Calculated properties

monoclinic Sr<sub>2</sub>Mg<sub>2</sub>Sb<sub>3</sub> [C2/m] was studied in Boltzmann equation in r²SCAN+rVV10, where its off-diagonal share of the lattice thermal conductivity at 300 K from r2SCAN Boltzmann transport equals 5.79 %, its anisotropy factor κ<sub>lat</sub>(max)/κ<sub>lat</sub>(min) at T = 300 K from the BTE with the r2SCAN meta-GGA equals 1.51, its lowest principal lattice thermal conductivity at 300 K from the phonon Boltzmann equation with r2SCAN force constants equals 1.74 W/mK, its average relative linewidth ⟨Γ/ω⟩ at 300 K from the r2SCAN phonon Boltzmann equation equals 1.27 % and its average lattice thermal conductivity at 300 K from the Boltzmann transport equation with r2SCAN equals 2.18 W/mK. monoclinic B<sub>4</sub>ON<sub>3</sub>F [Cm] was studied in r²SCAN+rVV10, where its magnetization M equals 0.0 μ_B/atom. tetragonal CrO<sub>2</sub> [I4/m] was studied in r²SCAN+rVV10, where its calculated bandgap energy equals 0.0 eV. Within r2SCAN meta-GGA, rhombohedral ZrMoC<sub>2</sub> [R3m] (temperature: 300) (remark: without scattering by electrons; metallic, and in good metals electrons carry most of the heat; the lattice part leaves out scattering by electrons, so may be too high) is found to have a maximum directional lattice thermal conductivity at 300 K from the Boltzmann transport equation with r2SCAN of 68.87 W/mK, an isotopically pure average lattice thermal conductivity at 300 K (r2SCAN, BTE) of 97.06 W/mK, a phononic thermal conductivity κ<sub>ph</sub> parallel to the crystallographic a axis at 300 K from the BTE at the r2SCAN level of 68.87 W/mK, a lattice thermal conductivity along the b axis at 300 K (BTE, r2SCAN) of 68.87 W/mK and a c-axis lattice thermal conductivity at 300 K from the Boltzmann transport equation with r2SCAN of 54.32 W/mK. trigonal MgBeMo<sub>3</sub>O<sub>8</sub> [P3m1] was studied in HSE06 hybrid DFT, where its magnetization M equals 0.0 μ_B/atom. Within r2SCAN meta-GGA, trigonal MgCd<sub>2</sub>P<sub>2</sub> [P-3m1] is found to have a calculated bandgap energy of 0.7 eV. Within r²SCAN+rVV10, monoclinic Bi<sub>2</sub>O<sub>2</sub>(TeO<sub>3</sub>) [C2] is found to have a magnetization M of 0.0 μ_B/atom. tetragonal SiOS [I4<sub>1</sub>/a] was studied in r2SCAN meta-GGA, where its orientationally averaged coefficient of linear thermal expansion α<sub>L</sub> at 300 K from fully quasiharmonic r²SCAN calculations equals 10.0 ppm/K and its percentage of the positive CTE contribution offset by negative-Grüneisen modes at 300 K (r2SCAN) equals 0.00 %.